Relaxed structures from a DFT study of Al(CH3)3 adsorbed on Mo(110) precovered with 5.3 I per nm²

They can include metastable forms and reference structures, such as a clean host or a free molecule. Learned potentials proposed many of the starting structures, and made any amorphous part.

A slab (AlC3H9I6Mo64), relaxed in rev-vdW-DF2 with the first 32 atoms held:
83
Lattice="10.9074 0 0 -3.6358 10.2836 0 0 0 27.5" pbc="T T F"
Mo 0 0 6
Mo 2.727 0 6
Mo 5.454 0 6
Mo 8.181 0 6
Mo -0.909 2.571 6
Mo 1.818 2.571 6
Mo 4.545 2.571 6
Mo 7.272 2.571 6
Mo -1.818 5.142 6
Mo 0.909 5.142 6
Mo 3.636 5.142 6
Mo 6.363 5.142 6
Mo -2.727 7.713 6
Mo 0 7.713 6
Mo 2.727 7.713 6
Mo 5.454 7.713 6
Mo 0.909 1.285 8.226
Mo 3.636 1.285 8.226
Mo 6.363 1.285 8.226
Mo 9.089 1.285 8.226
Mo 0 3.856 8.226
Mo 2.727 3.856 8.226
Mo 5.454 3.856 8.226
Mo 8.181 3.856 8.226
Mo -0.909 6.427 8.226
Mo 1.818 6.427 8.226
Mo 4.545 6.427 8.226
Mo 7.272 6.427 8.226
Mo -1.818 8.998 8.226
Mo 0.909 8.998 8.226
Mo 3.636 8.998 8.226
Mo 6.363 8.998 8.226
Mo 5.464 0.003 10.446
Mo 7.274 2.558 10.439
Mo 2.719 7.708 10.446
Mo 5.465 7.721 10.45
Mo 8.18 0.002 10.472
Mo -0.905 2.58 10.458
Mo 1.81 2.563 10.458
Mo 4.543 2.571 10.465
Mo -1.807 5.135 10.481
Mo 3.633 5.141 10.472
Mo 0.902 5.152 10.47
Mo 6.368 5.157 10.451
Mo -2.715 7.703 10.487
Mo 0.007 7.713 10.473
Mo -0.924 10.275 10.452
Mo 7.269 10.271 10.457
Mo 0.984 1.266 12.644
Mo 3.632 1.335 12.592
Mo 6.386 1.265 12.646
Mo 9.032 1.313 12.61
Mo 5.464 3.821 12.592
Mo 8.214 3.811 12.615
Mo 2.72 3.907 12.623
Mo 4.588 6.374 12.624
Mo 1.776 6.46 12.649
Mo 0.971 8.973 12.614
Mo 3.588 9.024 12.606
Mo -0.015 3.849 12.66
Mo -0.848 6.373 12.715
Mo 7.165 6.467 12.652
Mo 6.441 8.941 12.661
Mo -1.89 9.08 12.652
I 5.058 2.158 14.946
I 8.308 5.356 14.95
I 5.051 9.855 14.921
I 3.145 5.75 14.98
I -0.446 8.463 14.976
I 0.717 2.59 15.108
H 8.011 2.432 16.36
C 8.188 2.417 17.449
H -0.345 5.073 17.538
H 10.82 0.026 17.701
H 7.73 1.491 17.834
Al -0.791 2.526 17.869
H 7.63 3.269 17.872
C -0.004 4.299 18.245
H 1.097 4.295 18.23
C 0.188 0.879 18.343
H 1.282 0.997 18.292
H -0.311 4.639 19.251
H -0.054 0.581 19.379

A slab (AlC3H9I6Mo64), relaxed in rev-vdW-DF2 with the first 32 atoms held:
83
Lattice="10.9074 0 0 -3.6358 10.2836 0 0 0 27.5" pbc="T T F"
Mo 0 0 6
Mo 2.727 0 6
Mo 5.454 0 6
Mo 8.181 0 6
Mo -0.909 2.571 6
Mo 1.818 2.571 6
Mo 4.545 2.571 6
Mo 7.272 2.571 6
Mo -1.818 5.142 6
Mo 0.909 5.142 6
Mo 3.636 5.142 6
Mo 6.363 5.142 6
Mo -2.727 7.713 6
Mo 0 7.713 6
Mo 2.727 7.713 6
Mo 5.454 7.713 6
Mo 0.909 1.285 8.226
Mo 3.636 1.285 8.226
Mo 6.363 1.285 8.226
Mo 9.089 1.285 8.226
Mo 0 3.856 8.226
Mo 2.727 3.856 8.226
Mo 5.454 3.856 8.226
Mo 8.181 3.856 8.226
Mo -0.909 6.427 8.226
Mo 1.818 6.427 8.226
Mo 4.545 6.427 8.226
Mo 7.272 6.427 8.226
Mo -1.818 8.998 8.226
Mo 0.909 8.998 8.226
Mo 3.636 8.998 8.226
Mo 6.363 8.998 8.226
Mo 5.464 0.003 10.446
Mo 7.274 2.558 10.439
Mo 2.719 7.708 10.446
Mo 5.465 7.721 10.449
Mo 8.18 0.002 10.472
Mo -0.905 2.58 10.458
Mo 1.81 2.563 10.458
Mo 4.543 2.571 10.465
Mo -1.807 5.135 10.48
Mo 3.633 5.141 10.472
Mo 0.902 5.152 10.47
Mo 6.368 5.157 10.451
Mo -2.715 7.703 10.487
Mo 0.007 7.713 10.473
Mo -0.924 10.275 10.452
Mo 7.269 10.271 10.457
Mo 0.984 1.266 12.644
Mo 3.632 1.335 12.592
Mo 6.386 1.265 12.646
Mo 9.033 1.313 12.61
Mo 5.465 3.821 12.592
Mo 8.214 3.811 12.615
Mo 2.72 3.908 12.623
Mo 4.588 6.374 12.624
Mo 1.777 6.46 12.649
Mo 0.971 8.973 12.614
Mo 3.588 9.024 12.606
Mo -0.015 3.849 12.66
Mo -0.848 6.373 12.715
Mo 7.166 6.467 12.652
Mo 6.441 8.941 12.661
Mo -1.89 9.08 12.652
I 5.058 2.158 14.946
I 5.05 9.854 14.92
I 8.308 5.355 14.95
I 3.146 5.75 14.98
I -0.446 8.463 14.976
I 0.719 2.592 15.107
H 8.015 2.424 16.357
C 8.192 2.4 17.445
H -0.338 5.044 17.574
H 7.181 10.276 17.664
H 7.727 1.474 17.823
Al -0.786 2.493 17.866
H 7.639 3.252 17.874
C 0.188 0.836 18.317
H 1.282 0.952 18.264
C 0.005 4.258 18.269
H 1.106 4.253 18.251
H -0.053 0.527 19.349
H -0.299 4.583 19.28

A slab (AlC3H9I6Mo64), relaxed in rev-vdW-DF2 with the first 32 atoms held:
83
Lattice="10.9074 0 0 -3.6358 10.2836 0 0 0 27.5" pbc="T T F"
Mo 0 0 6
Mo 2.727 0 6
Mo 5.454 0 6
Mo 8.181 0 6
Mo -0.909 2.571 6
Mo 1.818 2.571 6
Mo 4.545 2.571 6
Mo 7.272 2.571 6
Mo -1.818 5.142 6
Mo 0.909 5.142 6
Mo 3.636 5.142 6
Mo 6.363 5.142 6
Mo -2.727 7.713 6
Mo 0 7.713 6
Mo 2.727 7.713 6
Mo 5.454 7.713 6
Mo 0.909 1.285 8.226
Mo 3.636 1.285 8.226
Mo 6.363 1.285 8.226
Mo 9.089 1.285 8.226
Mo 0 3.856 8.226
Mo 2.727 3.856 8.226
Mo 5.454 3.856 8.226
Mo 8.181 3.856 8.226
Mo -0.909 6.427 8.226
Mo 1.818 6.427 8.226
Mo 4.545 6.427 8.226
Mo 7.272 6.427 8.226
Mo -1.818 8.998 8.226
Mo 0.909 8.998 8.226
Mo 3.636 8.998 8.226
Mo 6.363 8.998 8.226
Mo 0.008 0.024 10.427
Mo 2.729 0.009 10.44
Mo -0.018 7.69 10.416
Mo 8.172 7.732 10.44
Mo -0.895 2.569 10.462
Mo 1.821 2.576 10.482
Mo 4.538 2.563 10.461
Mo 7.274 2.569 10.463
Mo 0.914 5.127 10.479
Mo 3.64 5.141 10.485
Mo 9.092 5.131 10.466
Mo 6.352 5.159 10.463
Mo 2.744 7.7 10.477
Mo 5.45 7.731 10.452
Mo 1.827 10.267 10.452
Mo 4.53 10.283 10.481
Mo 0.896 8.973 12.543
Mo 3.68 1.281 12.588
Mo 5.477 3.867 12.611
Mo 8.21 3.869 12.604
Mo 7.251 6.399 12.588
Mo -0.878 6.453 12.61
Mo 1.725 6.457 12.595
Mo -1.876 9.004 12.603
Mo 6.388 9.018 12.594
Mo 0.91 1.288 12.662
Mo 6.413 1.337 12.705
Mo 9.108 1.285 12.663
Mo 2.759 3.843 12.716
Mo -0.06 3.871 12.733
Mo 4.505 6.439 12.696
Mo 3.633 8.988 12.688
H 6.981 1.859 14.617
C 8.098 1.613 14.683
H -0.199 4.978 14.653
Al -0.526 2.053 14.931
I 1.891 9.793 14.946
I 2.529 1.827 15.027
I 6.79 4.768 14.955
I 2.847 5.639 14.973
I 5.347 8.336 15.022
I -1.508 7.746 15.077
H 8.137 0.689 15.279
C -0.344 4.051 15.265
H 8.314 2.451 15.382
H -1.273 4.263 15.82
H 0.503 4.067 15.971
H -0.009 0.157 16.645
C -0.414 1.179 16.714
H 9.513 1.113 17.214
H 0.252 1.752 17.381

A slab (AlC3H9I6Mo64), relaxed in rev-vdW-DF2 with the first 32 atoms held:
83
Lattice="10.9074 0 0 -3.6358 10.2836 0 0 0 27.5" pbc="T T F"
Mo 0 0 6
Mo 2.727 0 6
Mo 5.454 0 6
Mo 8.181 0 6
Mo -0.909 2.571 6
Mo 1.818 2.571 6
Mo 4.545 2.571 6
Mo 7.272 2.571 6
Mo -1.818 5.142 6
Mo 0.909 5.142 6
Mo 3.636 5.142 6
Mo 6.363 5.142 6
Mo -2.727 7.713 6
Mo 0 7.713 6
Mo 2.727 7.713 6
Mo 5.454 7.713 6
Mo 0.909 1.285 8.226
Mo 3.636 1.285 8.226
Mo 6.363 1.285 8.226
Mo 9.089 1.285 8.226
Mo 0 3.856 8.226
Mo 2.727 3.856 8.226
Mo 5.454 3.856 8.226
Mo 8.181 3.856 8.226
Mo -0.909 6.427 8.226
Mo 1.818 6.427 8.226
Mo 4.545 6.427 8.226
Mo 7.272 6.427 8.226
Mo -1.818 8.998 8.226
Mo 0.909 8.998 8.226
Mo 3.636 8.998 8.226
Mo 6.363 8.998 8.226
Mo 9.087 5.133 10.446
Mo 0.908 5.153 10.446
Mo -2.723 7.726 10.45
Mo 2.713 7.711 10.439
Mo 5.46 0.007 10.458
Mo 8.171 0.009 10.48
Mo 10.894 0.008 10.487
Mo -0.911 2.578 10.473
Mo 1.815 2.554 10.452
Mo 4.54 2.561 10.458
Mo 7.283 2.568 10.47
Mo 3.637 5.141 10.465
Mo 6.362 5.139 10.472
Mo 0.002 7.713 10.472
Mo 5.466 7.723 10.451
Mo -0.92 10.276 10.457
Mo 3.593 1.35 12.644
Mo 8.225 3.828 12.649
Mo -0.045 3.907 12.614
Mo 2.775 3.869 12.592
Mo 5.504 3.867 12.623
Mo -0.869 6.39 12.606
Mo 1.791 6.443 12.646
Mo 4.508 6.426 12.592
Mo 7.207 6.45 12.624
Mo 0.954 8.954 12.61
Mo 3.582 9.014 12.615
Mo 1.01 1.244 12.652
Mo 6.361 1.269 12.66
Mo 9.018 1.324 12.715
Mo 6.435 8.911 12.652
Mo -1.899 9.053 12.661
I 3.075 5.488 14.946
I -0.574 8.046 14.92
I -0.053 2.4 14.976
I 7.098 4.882 14.98
I 5.006 9.617 14.95
I 4.93 1.538 15.108
H 2.346 8.361 16.361
C 2.26 8.519 17.449
H 7.602 1.359 17.554
H -0.878 10.199 17.686
H 1.537 7.776 17.824
Al 5.348 0.089 17.869
H 3.245 8.278 17.883
H 6.385 2.457 18.246
C 3.466 0.46 18.331
C 6.755 1.42 18.258
H 3.212 1.531 18.278
H 7.173 1.24 19.265
H 3.261 0.134 19.366

A slab (AlC3H9I6Mo64), relaxed in rev-vdW-DF2 with the first 32 atoms held:
83
Lattice="10.9074 0 0 -3.6358 10.2836 0 0 0 27.5" pbc="T T F"
Mo 0 0 6
Mo 2.727 0 6
Mo 5.454 0 6
Mo 8.181 0 6
Mo -0.909 2.571 6
Mo 1.818 2.571 6
Mo 4.545 2.571 6
Mo 7.272 2.571 6
Mo -1.818 5.142 6
Mo 0.909 5.142 6
Mo 3.636 5.142 6
Mo 6.363 5.142 6
Mo -2.727 7.713 6
Mo 0 7.713 6
Mo 2.727 7.713 6
Mo 5.454 7.713 6
Mo 0.909 1.285 8.226
Mo 3.636 1.285 8.226
Mo 6.363 1.285 8.226
Mo 9.089 1.285 8.226
Mo 0 3.856 8.226
Mo 2.727 3.856 8.226
Mo 5.454 3.856 8.226
Mo 8.181 3.856 8.226
Mo -0.909 6.427 8.226
Mo 1.818 6.427 8.226
Mo 4.545 6.427 8.226
Mo 7.272 6.427 8.226
Mo -1.818 8.998 8.226
Mo 0.909 8.998 8.226
Mo 3.636 8.998 8.226
Mo 6.363 8.998 8.226
Mo 2.725 0.016 10.431
Mo 4.549 2.576 10.429
Mo 9.085 5.136 10.44
Mo 2.727 7.72 10.445
Mo 5.457 7.713 10.447
Mo 1.799 10.279 10.435
Mo 0.005 0.01 10.47
Mo 8.209 0.005 10.453
Mo 1.834 2.557 10.458
Mo 7.246 2.582 10.47
Mo 9.986 2.574 10.475
Mo 0.909 5.14 10.452
Mo 3.633 5.123 10.469
Mo 6.381 5.138 10.494
Mo 0.002 7.705 10.471
Mo 8.171 7.728 10.491
Mo 0.929 1.221 12.616
Mo 6.319 1.28 12.552
Mo 8.995 1.332 12.61
Mo 2.783 3.812 12.571
Mo 0.013 3.919 12.574
Mo -0.887 6.42 12.613
Mo 4.566 6.438 12.555
Mo 7.314 6.404 12.635
Mo -1.828 8.966 12.635
Mo 0.855 9.041 12.563
Mo 3.627 9.018 12.593
Mo 3.616 1.274 12.704
Mo 1.849 6.448 12.731
Mo 6.305 9.008 12.725
Mo 5.463 3.816 12.794
Mo 8.197 3.884 12.764
H 9.306 4.495 14.634
H 4.507 4.503 14.663
I 10.275 0.6 14.929
Al 6.94 2.655 14.888
I 1.478 4.569 14.935
I 5.813 7.223 14.915
I 2.205 8.382 14.919
I -1.455 7.553 15.108
C 5.283 3.88 15.171
C 8.518 3.941 15.195
I 3.098 1.014 15.358
H 4.699 3.151 15.751
H 9.092 3.243 15.827
H 8.054 4.717 15.825
H 5.789 4.585 15.851
H 7.678 0.724 16.501
H 5.909 0.931 16.54
C 6.868 1.466 16.473
H 6.958 2.1 17.373

A slab (AlC3H9I6Mo64), relaxed in rev-vdW-DF2 with the first 32 atoms held:
83
Lattice="10.9074 0 0 -3.6358 10.2836 0 0 0 25" pbc="T T F"
Mo 0 0 6
Mo 2.727 0 6
Mo 5.454 0 6
Mo 8.181 0 6
Mo -0.909 2.571 6
Mo 1.818 2.571 6
Mo 4.545 2.571 6
Mo 7.272 2.571 6
Mo -1.818 5.142 6
Mo 0.909 5.142 6
Mo 3.636 5.142 6
Mo 6.363 5.142 6
Mo -2.727 7.713 6
Mo 0 7.713 6
Mo 2.727 7.713 6
Mo 5.454 7.713 6
Mo 0.909 1.285 8.226
Mo 3.636 1.285 8.226
Mo 6.363 1.285 8.226
Mo 9.089 1.285 8.226
Mo 0 3.856 8.226
Mo 2.727 3.856 8.226
Mo 5.454 3.856 8.226
Mo 8.181 3.856 8.226
Mo -0.909 6.427 8.226
Mo 1.818 6.427 8.226
Mo 4.545 6.427 8.226
Mo 7.272 6.427 8.226
Mo -1.818 8.998 8.226
Mo 0.909 8.998 8.226
Mo 3.636 8.998 8.226
Mo 6.363 8.998 8.226
Mo 3.628 5.136 10.42
Mo 0.022 7.721 10.422
Mo 8.169 7.692 10.438
Mo -0.921 10.272 10.424
Mo 5.462 0.011 10.489
Mo 8.179 0.008 10.47
Mo 10.891 0.027 10.462
Mo 7.28 2.545 10.474
Mo 1.817 2.57 10.477
Mo 4.548 2.572 10.455
Mo 9.982 2.566 10.466
Mo 0.909 5.125 10.461
Mo 9.088 5.138 10.464
Mo 6.378 5.158 10.456
Mo 2.728 7.714 10.485
Mo 5.452 7.716 10.465
Mo -0.923 6.469 12.544
Mo 6.318 8.982 12.546
Mo 0.891 1.324 12.573
Mo 8.232 3.838 12.608
Mo 2.741 3.886 12.629
Mo 5.422 3.876 12.579
Mo 1.851 6.426 12.644
Mo 4.576 6.386 12.579
Mo -1.793 8.979 12.573
Mo 0.867 9.017 12.586
Mo 6.463 1.243 12.69
Mo 3.621 1.265 12.676
Mo 0.052 3.871 12.678
Mo 7.269 6.428 12.722
Mo 3.593 8.992 12.72
Mo 9.047 1.337 12.829
H 10.37 1.496 14.402
I 2.086 0.13 14.931
I 5.046 2.354 14.873
I 8.907 5.439 14.878
I 5.716 7.502 14.922
I 1.87 8.112 14.974
I 1.563 4.165 15.144
C 9.669 1.221 15.252
H 9.949 0.206 15.567
Al 7.76 1.462 15.839
H 10.08 1.949 15.981
H 7.042 4.001 16.507
H 4.02 9.229 16.721
C 7.472 3.096 16.958
C 3.699 10.229 17.04
H 2.636 10.175 17.324
H 8.426 3.389 17.433
H 6.793 2.791 17.774
H 7.893 0.186 17.965
